Calculated properties

AgCu<sub>2</sub>InNi<sub>2</sub> in P-6m2 was studied in PBEsol, where its volume equals 13 Å³ per atom.